DFT results

- tetragonal MnCrNb$_2$ (P4/mmm), neutral vacancy on the Cr sublattice (V$_{Cr}$), 32-atom cell: r2SCAN+rVV10 density of states within about 0.4 eV of the Fermi level 0.751 states/eV per atom
- trigonal SnPb$_2$Se$_2$Te (P3m1), neutral antisite Sn on the Pb sublattice (Sn$_{Pb}$) (next to 3 Se and 3 Te), 24-atom cell: HSE mean outward shift of the defect site's first shell of neighbours -0.061 Å
- tetragonal ZnPdNbTi (P4mm), neutral antisite Pd on the Nb sublattice (Pd$_{Nb}$), 32-atom cell, from the pure elements: PET-OMAD-S (machine-learned potential) formation energy -0.57 eV
- trigonal FeTa$_2$K$_3$O$_9$ (P$\bar{3}$m1), neutral vacancy on the K sublattice (V$_{K}$) (site 2 of 2), 30-atom cell, from the pure elements: HSE (remark: doubtful: it includes the strain energy of another functional's geometry) formation energy 4.93 eV
- orthorhombic GaAlCu$_2$O$_4$ (Imm2): r²SCAN mean distance from Ga to its 6 nearest neighbours 1.980 Å
- tetragonal Cu$_3$ScY$_2$(101) slab (P4/mmm), 12.7 Å film: r2SCAN+D3(BJ)-ATM density of states within about 0.2 eV of the Fermi level 0.639 states/eV per atom
- Mg3RhAl3Si2 (P31m), neutral Si vacancy, 54-atom cell: r²SCAN (remark: doubtful) density of states within about 0.4 eV of the Fermi level 0.288 states/eV per atom
- triclinic Ga$_6$NP$_3$As$_2$ (P1): r2SCAN0 theoretical widest gap near the Fermi level 0.756 eV, theoretical gap between filled and empty levels 0.756 eV
- monoclinic NiNbHfSi$_2$ (C2/m): r²SCAN density of states within about 0.4 eV of the Fermi level 0.477 states/eV per atom
- orthorhombic Ni$_3$CoZr$_2$Ge$_3$ (Amm2): GGA-PBEsol volume 13.9 Å³/atom
- monoclinic Sn$_6$Te$_5$ (C2/m): PET-OMAD-S (machine-learned potential) elastic Debye temperature 138.4 K
- orthorhombic PtWCr$_2$ (Ama2): PBEsol+DMFT largest lasting moment of a d shell in the paramagnet 0.726 μB, largest instantaneous moment of a d shell 2.166 μB, mass enhancement of the quasiparticles 1.596